Crystal, Symmetry, Functional, Result
La4Y3ScS8 (lanthanum yttrium scandium sulfide), R-3m, DFT-r2SCAN, bulk modulus 91 GPa
HfPoSe4, P2/m, r²SCAN+rVV10 shifted to the HSE06 gap, long-wavelength refractive index 3.49; ion-clamped dielectric constant 12.2; RI at 589 nm 4.76; long-wavelength refractive-index anisotropy 0.722; optical anisotropy Δn (589 nm) 1.801; direct optical absorption onset E_onset at 1 μm⁻¹ 1.96 eV